Computed values

(CH3)2NNH2* dissociation to CH3N(CH2)NH2* and H* on Rh(111) with 1.9 preadsorbed methylcyclopentadienyl groups per nm², 1.57 nm² cell; harmonic transition-state theory on RPBE//rev-vdW-DF2 (remark: any barrier to entering the layer is left out; may be too fast, as any rise to the separated fragments isn't counted); log10 of the reaction probability per collision from the gas (300 °C, if the layer doesn't block it): -13.7
a-Ga2O3, O atom (bonded to 3 Ga; 2.70 Å from the defect) at an O vacancy (charge 0; the missing O was bonded to 3 Ga; nearest metals Ga at 1.4 Å, Ga at 1.7 Å, Ga at 2.3 Å, Ga at 3.0 Å and Ga at 3.6 Å); r2SCAN meta-GGA (remark: such values missed their lab check; a learned potential made the glass); quadrupole coupling C_Q of ¹⁷O: 6.71 MHz; field-gradient asymmetry η: 0.27
W on Hf's site near the interface of amorphous HfO2 on monolayer WS2, 2.3 Å into the amorphous HfO2 from interface 1, at a site bonded to 6 O; TASK (remark: one site in one model; one charge is only metastable; the same calculation in HSE06 missed its lab check); transition level above valence band of monolayer WS2 (+1/0): 2.59 eV
HI* → H* + I*, Al3Sc(111), Al/Sc-terminated, 6.0 I·nm⁻² pre-adsorbed, 1.16 nm² cell; harmonic transition-state theory on r²SCAN+rVV10//rev-vdW-DF2 (remark: the same calculation in rev-vdW-DF2 missed its lab check on clean surfaces' barriers); log10 of the forward rate constant in s⁻¹ (200 °C): 11.9; log10 of the forward rate constant in s⁻¹ (300 °C): 12.0; log10 of the forward rate constant in s⁻¹ (400 °C): 12.2; log10 of the backward rate constant in s⁻¹ (300 °C, per site at unit coverages): 1.2; log10 of the reaction probability per collision from the gas (300 °C, if the layer doesn't block it): -0.6
polar orthorhombic (Pca21) Hf0.5Zr0.5O2 with Sc on 12.5% of the cation sites and W on 6.25% of the cation sites, stress-free, one quasi-random Hf13Zr13Sc4W2O64 cell, lowest unconstrained path found for polarization reversal in 32 formula units; HSE06 on r²SCAN+rVV10 geometries; computed band gap (at the transition state): 4.2 eV
gaseous Pd(OH)(Me-amd), name: (N,N'-dimethylacetamidinato)(hydroxo)palladium; binary-encounter-Bethe (BEB) theory on Hartree-Fock orbitals with an ωB97M-V threshold (remark: not checked against measurements); electron-impact ionization rate coefficient (Maxwellian electrons, kT = 2 eV): 5.5e-16 m³/s; electron-impact ionization rate coefficient (Maxwellian electrons, kT = 3 eV): 3.9e-15 m³/s; electron-impact ionization rate coefficient (Maxwellian electrons, kT = 5 eV): 2.4e-14 m³/s; electron-impact ionization rate coefficient (Maxwellian electrons, kT = 10 eV): 1.3e-13 m³/s
H-free amorphous silicon oxycarbide (9% C) with one extra Mg atom, charge 0, mean over cells; HSE06 on r²SCAN geometries (remark: not checked against measurements; the glass is a bond-switching model; a lower path may be missing); barrier to migrate 10 Å from its lowest site: 2.95 eV
second intermediate in the aqueous oxidation of the Si-B bond of SiH2(OH)-BH3⁻ (a cluster model of boron-doped silicon) by H2SO5, 3 further explicit waters, etchant at 1 mol/L, its parts already together, multistep oxidation; at this point: adduct; B3LYP-D4/C-PCM; Si-B distance (bond to the leaving group): 2.259 Å
bare Ta(110) substrate, ordered monolayer of the phosphonic acid C6H7O3P (R-PO(OH)2 → RPO3* + H2, R = phenyl), 4.35 molecules per nm², 2 per cell; rev-vdW-DF2 (remark: not checked against measurements); reaction energy per molecule (from the uncoated surface and the gas, negative if favourable): -4.24 eV; reaction energy per area (from the uncoated surface and the gas, negative if favourable): -18.4 eV/nm²; work function of the uncoated surface: 4.99 eV
magnesium aluminate spinel, tantalum atom occupying an aluminum lattice site; HSE06 hybrid DFT; distance from the Ta atom to its nearest neighbour, O (charge -1): 2.17 Å; displacement of the Ta atom from the lattice site (charge -1): 0.11 Å
amorphous In-Zn oxide (In:Zn = 5:1), O atom (neighbours In at 2.11 Å (which has 5 O), In at 2.14 Å (5 O), In at 2.20 Å (5 O); 3.22 Å from the defect) at an O vacancy (charge +2; the missing O was bonded to 3 In; nearest metals In at 2.3 Å, In at 2.5 Å, In at 3.0 Å, In at 3.6 Å and In at 3.7 Å); r²SCAN with half a core hole (remark: such values missed their lab check; a learned potential made the glass; includes a lasting rearrangement of the glass); shift of the onset of the O K-edge absorption (relative to the same atom without the defect): -0.57 eV; shift of the centroid of the O K-edge absorption (relative to the same atom without the defect): 0.33 eV
the aqueous cleavage of the Si-H bond of SiH(OH)2-H by F⁻, 3 further explicit waters, etchant at 1 mol/L, associative path; LC-ωPBE-D3(BJ)/SMD//B3LYP-D4 (remark: this method missed its lab check; in ωB97M-V/SMD it lies below a neighboring minimum, so is no barrier from that side); Gibbs energy of the third transition state relative to the separated reactants (H transfer, 25 °C): 57.4 kJ/mol
Mo in Im-3m, randomly placed Pd atoms on Mo sites, 3.0 per 100 lattice sites; r²SCAN on PBEsol geometries; rough share of the projected density of states at the Fermi level (on Mo): 96 %; rough share of the projected density of states at the Fermi level (on Pd): 4 %
amorphous ternary oxide containing gallium and zinc in a mole ratio of 5 to 1, O atom (bonded to 3 Ga; to 2 Ga and 1 Zn without the defect; 3.24 Å from the defect) at an O vacancy (charge +2; the missing O was bonded to 3 Ga; nearest metals Ga at 2.1 Å, Ga at 2.6 Å, Ga at 2.7 Å, Ga at 2.9 Å and Ga at 3.8 Å); LAK on r²SCAN geometries (remark: such values missed their lab check; a learned potential made the glass; includes a lasting rearrangement of the glass); quadrupole coupling C_Q of ¹⁷O: 5.67 MHz
amorphous InGaZnO4 with a surface OH density of 6.9 nm⁻², N atom (in C4H13N2OSn; bonded to 2 C and Sn, and to Ga of the surface) of the adsorbed product of the step O-Sn(NMe2)3* + H2O → O-Sn(NMe2)2(OH)* + HNMe2 (earlier: Sn(NMe2)4 binds at O-H and loses NMe2 as HNMe2), coverage 0.86 per nm²; HSE06 ΔSCF on r²SCAN+rVV10 geometries (remark: not checked against measurements; one small patch, and a learned potential made the glass; the surface is metastable, as it has a lower form; the product may have lower forms); core-level N 1s binding-energy shift (relative to N bonded to 2 C and Sn in gaseous Sn(NMe2)4): -0.04 eV
hexagonal gallium nitride, platinum atom occupying a gallium lattice site, charge +2, spin 1/2, about Cs symmetry, nucleus: Pt with 4 N at 1.96 to 1.98 Å, part of the defect and with the most spin; HSE06 hybrid DFT (remark: transition-metal guests' couplings missed their lab check; the orbital term is left out, and may be large); axial ¹⁹⁵Pt hyperfine coupling b (A∥ = a + 2b): 271 MHz
[Sb(C2H4NO2)2(OH)(H2O)] dissolved in water, distorted pentagonal pyramidal, singlet, ligand bound by 2 amine N and 2 carboxyl O; ligand, in any protonation state: glycinate; B3LYP-D4/C-PCM with no outer waters; highest harmonic wavenumber: 3826 cm-1
amorphous In-Zn oxide (In:Zn = 1:3), O atom (neighbours Zn at 1.91 Å (which has 4 O), Zn at 1.93 Å (4 O), Zn at 1.96 Å (3 O), Zn at 2.01 Å (4 O); 5.97 Å from the defect) at an O vacancy holding one H (charge 0; as H on metal; the missing O was bonded to 4 Zn; nearest metals Zn at 1.9 Å, Zn at 2.1 Å, Zn at 2.1 Å, Zn at 2.7 Å and Zn at 3.3 Å); r2SCAN meta-GGA (remark: a learned potential made the glass; the structure isn't a minimum in HSE06; it may ionize in a larger cell; this form is never the stable one in HSE06); net s spin on the atom (in its PAW sphere): 0.003 electrons; net p spin on the atom (in its PAW sphere): 0.030 electrons
In-Ga-Zn oxide (amorphous, 1:3:2 metal atomic ratio), Ga atom (with a share of the trapped electrons; neighbours O at 1.87, 1.90 and 1.94 Å; nearest metal Ga at 2.66 Å; 1.6 Å from the defect) at an O vacancy (charge 0; the missing O was bonded to 2 Ga and 1 Zn; nearest metals Ga at 1.5 Å, Ga at 1.6 Å, Zn at 1.9 Å, Ga at 3.5 Å and Zn at 3.5 Å); r2SCAN meta-GGA (remark: a learned potential made the glass); gain of s electrons in the atom's sphere (relative to the same atom without the defect): 0.07
hafnia in Pca21, magnesium–vacancy complex (Mg_Hf–V_O), charge -1, spin 1/2, on the O site with 3 Hf at a mean 2.10 Å, about C1 symmetry, nucleus: O with 4 Hf at 2.06 to 2.25 Å, 5.46 Å from the atom with the most spin; DD-PBE0 on HSE06 geometries (remark: the electron may be partly the host's own); isotropic ¹⁷O hyperfine coupling a: -11.8 MHz; axial ¹⁷O hyperfine coupling b (A∥ = a + 2b): -1.63 MHz; quadrupole coupling eQVzz/h of ¹⁷O: -1.17 MHz; net spin on the atom (in its Voronoi cell): 0.011 electrons
bare Co(0001), band of the symmetric C-H stretch of CH3 bonded to C (one mode per cell) at the reacting site after the step EtSH → SEt* + H* (EtSH dissociates at a bond to H), 0.8 nm² cell; r²SCAN+rVV10 (remark: not checked against measurements; the product may have lower forms); infrared intensity (per cell, field normal to the surface): 1.3 km/mol
vacancy on the C site near the SiO2-on-4H-SiC(1-100) interface, 1.2 Å into the 4H-SiC from interface 2, at a site bonded to 4 Si; HISS (remark: one site in one model; the carrier is trapped on other atoms nearby; involves a charge that breaks a bond of the interface's own; the same calculation in HSE06 missed its lab check); transition level above valence band of 4H-SiC (0/-2): 3.19 eV
magnesium oxide in Fm-3m, scandium–titanium complex (Sc_Mg–Ti_Mg), charge +1, spin 1, about C2v symmetry, nucleus: O with 4 Mg at 2.07 to 2.16 Å, 1 Sc at 2.11 Å and 1 Ti at 2.15 Å, 2.15 Å from the atom with the most spin, mean of 2 alike; HSE06 hybrid DFT; principal ¹⁷O hyperfine value (smallest in size): -0.02 MHz; principal ¹⁷O hyperfine value (middle in size): 1.10 MHz; principal ¹⁷O hyperfine value (largest in size): 5.67 MHz; core-polarization part of the isotropic ¹⁷O hyperfine coupling: 0.81 MHz
hydroxylated (0001) slab of wurtzite ZnO (bridging OH: 5.6 nm⁻²), surface O atom (bonded to H and 2 Zn; accepting an H bond from O; 0.2 Å above the adsorbate-free surface's top heavy atom) beside reacted ZnEt2 (split into C2H5Zn (on O) and C2H5 (on Zn)), coverage 0.92 per nm²; HSE06 ΔSCF on r²SCAN+rVV10 geometries (remark: its lab check passed, but had no case like this; the slab has an unscreened polarization field; the slab's own field lowers the top's lines by roughly 0.2 eV against the substrate's; other products may be lower); core-level O 1s binding energy (from the vacuum level of the adsorbate-free surface, calibrated to one measured line): 534.48 eV; core-level O 1s binding-energy shift (relative to the substrate's own line): 1.36 eV
rutile TiO2 in P42/mnm, Os on Ti's site, net spin 2 μB at charge 0 and 1 μB at charge -1; HISS (remark: depends on the cell's size; such values missed their lab check); vertical photoionization energy (electron release from charge -1): 1.56 eV
W monomer on Cu(100) with a quarter of the first-layer atoms replaced by Pt; transition-state theory on r²SCAN+rVV10 (remark: not checked against measurements; a lower route may have been missed; a lower site may have been missed; the adatom is metastable, as it's lower once it enters or rearranges the surface; functionals disagree on its spin; the added element's arrangement is assumed; the prefactor is assumed, and may be tenfold off); rate per path of exchange with a surface atom (25 °C): 120000 s⁻¹; rate per path of exchange with a surface atom (100 °C): 5.2e+06 s⁻¹; rate per path of exchange with a surface atom (250 °C): 4.3e+08 s⁻¹; rate per path of exchange with a surface atom (400 °C): 5.3e+09 s⁻¹
antipolar orthorhombic (Pbca) Hf0.5Zr0.5O2 with Ga on 9.38% of the cation sites and V on 9.38% of the cation sites, stress-free, one quasi-random Hf13Zr13Ga3V3O64 cell; DFT-LDA (remark: not checked against measurements); energy relative to the polar Pca21 phase: 23.7 meV per formula unit
SiH2CH3 adsorbed on silicon-terminated IrSi(011) (lattice axes b < a < c) with a precoverage of 5.1 F per nm², 1.57 nm² cell; rev-vdW-DF2 (remark: this method missed its lab check on clean surfaces); formation energy (against CH4(g), SiH4(g) and H2(g)): -1.52 eV; change in adsorption energy from the clean surface (positive if weaker): -0.19 eV
bare ZrN(100), etch step *Zr + *NH2 + HF(g) → *Zr-F + NH3(g) (HF turning NH2 into NH3; once the site has reacted with 2 HF), 1.36 nm² cell; transition-state theory on rev-vdW-DF2//r²SCAN+rVV10 (remark: not checked against measurements; the products lie above the transition state); log10 of the rate constant of crossing the barrier in s⁻¹ (from the adsorbed state, 25 °C): 7.8; log10 of the rate constant of crossing the barrier in s⁻¹ (from the adsorbed state, 250 °C): 10.3; log10 of the rate constant of crossing the barrier in s⁻¹ (from the adsorbed state, 600 °C): 11.7
zirconium silicate in I41/amd, nitrogen atom occupying an oxygen lattice site, net spin 1 μB at charge +2 and 0 μB at charge +1, in a metastable form at charge +2; r2SCAN meta-GGA (remark: one charge is never the lowest (negative U); the same atoms are lower as another defect; the spin is unsure; such values missed their lab check); effective phonon energy (charge +2, along the +2/+1 configuration coordinate): 44 meV; relaxation energy (charge +1, from the geometry of charge +2): 1.27 eV; Huang Rhys factor (charge +1, from the geometry of charge +2): 23; effective phonon energy (charge +1, along the +2/+1 configuration coordinate): 49 meV; emission width at 0 K (electron capture at charge +2): 0.65 eV
GeAsSe in Pnna, silicon at an interstitial site, in the growth that favours it most, with chemical potentials relative to the elements of -0.51 eV for Si; r²SCAN+rVV10 with HSE06 band edges (remark: a lower state may be missing; not checked against measurements); formation energy with Fermi level at valence band top (charge -1): 4.23 eV; formation energy with Fermi level at valence band top (charge -2): 5.87 eV
an O vacancy near the interface of amorphous SiO2 on β-Ga2O3(-201), 1.0 Å into the β-Ga2O3 from interface 1, at a site bonded to 3 Ga; HSE06 hybrid DFT (remark: one site in one model; a metastable level; this method missed its lab check); vertical level above valence band of β-Ga2O3 (charge +1 to 0): 3.78 eV; relaxation energy after the vertical transition (charge +1 to 0): 1.51 eV; vertical level above valence band of β-Ga2O3 (charge 0 to +1): 0.85 eV; relaxation energy after the vertical transition (charge 0 to +1): 1.42 eV; mass-weighted displacement ΔQ between the charge states (+1/0): 4.0 amu^½ Å